Crystal  Case  Functional  Remark  log10(r_net / s⁻¹) per site at 150 °C, competing reactions neglected  log10(r_net / s⁻¹) per site at 250 °C, competing reactions neglected  log10(r_net / s⁻¹) per site at 350 °C, competing reactions neglected
OH-terminated amorphous SiO2 (4.1 OH nm⁻²)  reaction [CH3O3S]* + Ru(EtCp)2 → EtCp* + [CH3O3S]Ru(EtCp) (Ru(EtCp)2 = bis(ethylcyclopentadienyl)ruthenium) at a full inhibitor layer of methanesulfonic acid (bound by MeSO3H + OH* → CH3SO3* + H2O; 3.4 per nm²), 1.45 nm² surface unit cell, gas-phase pressure of 10 Pa  transition-state theory on optB88-vdW//r2SCAN+rVV10  not checked against measurements; from a constrained structure, not a true saddle; one patch of a glass that a learned potential made; the constraint may raise the top; the slab has a lower form; with estimated vibrations  -33.7  -27.9  -23.9